Simulation summary

Ga2AlAs3 [P3m1], -2.4% biaxial strain in the (10-10) plane, other dimensions held | PET-OMAD-S (machine-learned potential) | strain energy Es: 13.69 meV atom⁻¹ | average in-plane stress (σxx + σyy)/2 (tensile > 0): -4.230 GPa
monoclinic LiGaW₂O₈ [P2/c, No. 13], +3% shear strain between [001] and [010] | SevenNet-0 (machine-learned potential) | strain energy Es: 2.031 meV atom⁻¹ | shear stress: 1.921 GPa
MnO [R-3m], -3% biaxial strain in the (0001) plane, other dimensions held | PET-OMat-S (machine-learned potential) (remark: doubtful) | strain energy Es: 23.00 meV atom⁻¹ | average in-plane stress (σxx + σyy)/2 (tensile > 0): -11.54 GPa
ScGaAl2N4 [Cm], +1.6% biaxial strain in the (010) plane | PBE | strain energy Es: 5.999 meV atom⁻¹ | average in-plane stress (σxx + σyy)/2 (tensile > 0): 5.149 GPa
tetragonal In₅PAs₄ [I-4m2, No. 119], +3% uniaxial strain along [110], other dimensions held | r2SCAN | strain energy Es: 6.517 meV atom⁻¹ | longitudinal stress in uniaxial tension (+) or compression (−): 2.485 GPa
rhombohedral KLuS₂ [R-3m, No. 166], +1.5% biaxial strain in the (10-10) plane | PBEsol+D3(BJ) | strain energy Es: 3.562 meV atom⁻¹ | average in-plane stress (σxx + σyy)/2 (tensile > 0): 1.620 GPa
orthorhombic Zr₂VRu₃Si₃ [Amm2, No. 38], +3.6% shear strain between [100] and [010] | PET-OMat-S (machine-learned potential) | strain energy Es: 7.075 meV atom⁻¹ | shear stress: 4.119 GPa
monoclinic Ga₃P₂N [Cc, No. 9], +3% uniaxial strain along [100] | PET-MAD-S 1.6 (machine-learned potential) | strain energy Es: 8.083 meV atom⁻¹ | longitudinal stress in uniaxial tension (+) or compression (−): 5.071 GPa
rhombohedral LuGa₂AlS₆ [R3, No. 146], +3% biaxial strain in the (0001) plane | MACE-MPA-0+D3(BJ) (machine-learned potential) | strain energy Es: 17.67 meV atom⁻¹ | average in-plane stress (σxx + σyy)/2 (tensile > 0): 4.772 GPa
triclinic Li₄AlGa₃O₈ [P1, No. 1], -1.2% biaxial strain in the (001) plane | r2SCAN | strain energy Es: 1.994 meV atom⁻¹ | average in-plane stress (σxx + σyy)/2 (tensile > 0): -1.980 GPa
Ruddlesden-Popper Ba₂ZrO₄ [I4/mmm, No. 139], +3% uniaxial strain along [110], other dimensions held | RPBE (remark: doubtful: it includes the strain energy of another functional's geometry) | strain energy Es: -0.527 meV atom⁻¹
MgGeN2 [P21/c], -1% biaxial strain in the (010) plane | PBEsol | strain energy Es: 1.654 meV atom⁻¹ | average in-plane stress (σxx + σyy)/2 (tensile > 0): -1.824 GPa
monoclinic Cd₄ZnSeS₄ [Cm, No. 8], -2.4% uniaxial strain along [010] | Stillinger-Weber (force field) | strain energy Es: 4.491 meV atom⁻¹ | longitudinal stress in uniaxial tension (+) or compression (−): -2.454 GPa
wurtzite BeO [P6₃mc, No. 186], +3.38% shear strain between [0001] and [11-20] | PET-OMat-S (machine-learned potential) | strain energy Es: 3.186 meV atom⁻¹ | shear stress: 4.337 GPa
monoclinic In₄As₃Sb [Cm, No. 8], +2% biaxial strain in the (001) plane | PBEsol | strain energy Es: 5.819 meV atom⁻¹ | average in-plane stress (σxx + σyy)/2 (tensile > 0): 1.558 GPa
In2Ga2AlAs5 [Cm], +0.5% uniaxial strain along [001] | GFN1-xTB (tight binding) (remark: doubtful: the reference from which the result counts may be unsound) | strain energy Es: -5.501 meV atom⁻¹
orthorhombic Pt₂Pd₄GeSi₂ [Amm2, No. 38], +1.6% uniaxial strain along [001] | SevenNet-l3i5 (machine-learned potential) | strain energy Es: 0.819 meV atom⁻¹ | longitudinal stress in uniaxial tension (+) or compression (−): 1.077 GPa
triclinic ReSSe [P-1, No. 2], +2% biaxial strain in the (001) plane | PET-OMat-S+D3(BJ) (machine-learned potential) | strain energy Es: 12.54 meV atom⁻¹ | average in-plane stress (σxx + σyy)/2 (tensile > 0): 5.163 GPa
rhombohedral Ge₉Si [R3m, No. 160], +0.75% shear strain between [1-100] and [0001] | PET-OMat-S (machine-learned potential) | strain energy Es: 0.214 meV atom⁻¹ | shear stress: 0.334 GPa
Li4TeO5 [P-1], -1.5% biaxial strain in the (010) plane | MACE-MPA-0 (machine-learned potential) | strain energy Es: 2.605 meV atom⁻¹ | average in-plane stress (σxx + σyy)/2 (tensile > 0): -2.959 GPa
monoclinic Hg₂CdTe₃ [C2, No. 5], +2.4% biaxial strain in the (001) plane, other dimensions held | LDA | strain energy Es: 7.131 meV atom⁻¹ | average in-plane stress (σxx + σyy)/2 (tensile > 0): 1.563 GPa
Fe3NiB4 [Cm], +0.5% uniaxial strain along [100] | MACE-MPA-0 (machine-learned potential) | strain energy Es: 0.132 meV atom⁻¹ | longitudinal stress in uniaxial tension (+) or compression (−): 1.111 GPa
GaAlN2 [P3m1], -3% biaxial strain in the (0001) plane | SevenNet-0 (machine-learned potential) | strain energy Es: 27.88 meV atom⁻¹ | average in-plane stress (σxx + σyy)/2 (tensile > 0): -13.99 GPa
trigonal Hg₂STe [P3m1, No. 156], +2% uniaxial strain along [0001], other dimensions held | Stillinger-Weber (force field) | strain energy Es: 2.906 meV atom⁻¹ | longitudinal stress in uniaxial tension (+) or compression (−): 1.599 GPa